tetragonal Na2NbSi4O11 (I4/m), (100) surface / r2SCAN meta-GGA / E_surf 0.9 J/m²
orthorhombic BiGa3O6F2 (Cmmm) / G₀W₀@r2SCAN (with r2SCAN's spin-orbit coupling added) / smallest direct bandgap in single-shot GW (G₀W₀) with spin–orbit effects 2.48 eV / calculated difference between the direct and fundamental band gaps (G0W0+SOC) 0.00 eV
Ca5Re6O24 (C2) / r2SCAN meta-GGA / volume 14 Å^3/atom
thortveitite (scandium pyrosilicate) (C2/m) / G₀W₀@r2SCAN / calculated G₀W₀ gap 7.80 eV
hexagonal Ti2Re2AlC3 (P6_3/mmc) / r2SCAN meta-GGA / D_calc 9.73 g cm⁻³ / formation energy with respect to competing phases 87 meV/atom / cohesive energy of the solid 6.88 eV atom⁻¹ / total density of states (TDOS) at E_F 0.39 per eV per atom
rhombohedral SrAl2ThO6 (R32), (10-14) surface / r2SCAN meta-GGA / E_surf 1.4 J/m²
W4O13 (P1) / r2SCAN meta-GGA / B_0 104 GPa
HgInGaSnP4 (I-4) / r2SCAN+rVV10 / D_calc 5.47 g cm⁻³ / formation energy with respect to competing phases 31 meV/atom / cohesive energy of the solid 3.22 eV atom⁻¹
hexagonal TaS (tantalum monosulfide) (P-6m2) / DFT (PBEsol) / formation enthalpy -0.9 eV atom⁻¹
tetragonal ScAl19As20 (P-4) / r2SCAN meta-GGA / total magnetic moment per atom 0.0 Bohr magnetons per atom
rhombohedral Sn5As6 (R3m) / r2SCAN meta-GGA / volume 25 Å^3/atom
orthorhombic LaAlS3 (Pna2_1) / r2SCAN+rVV10 / modulus of rigidity 28 GPa / tensile modulus 73 GPa